Computed values

- am-InGaZnO4, O atom (bonded to 1 In and 2 Ga; 2.72 Å from the defect) at an O vacancy (charge +2; the missing O was bonded to 2 In and 1 Ga; nearest metals Ga at 2.1 Å, In at 2.5 Å, In at 2.5 Å, Ga at 2.6 Å and Ga at 3.3 Å): LAK on r²SCAN geometries (remark: such values missed their lab check; a learned potential made the glass) ¹⁷O quadrupolar coupling constant C_Q 4.82 MHz